First-principles data

CdCr2Se4 (I41/amd, No. 141), As on the Se site (AsSe), substitution level 1/16 | RPBE | total spin magnetic moment of the cell 23 μB | largest single-site spin moment (m_max) 3.183 μB
LiNbO3, (0001) film, about 9 Å thick, with K for the outermost Li | HSE06@PBE | calculated band gap 4.08 eV
Sn3Si5C4Ge4 (P3m1) | r2SCAN meta-GGA | N(E) within ~0.4 eV of E_F 0.133 states/eV per atom
Ni2In3(0001) (P-3m1, No. 164), 16.1 Å slab | r2SCAN+SOC | N(E) within ~0.2 eV of E_F 0.365 states/eV per atom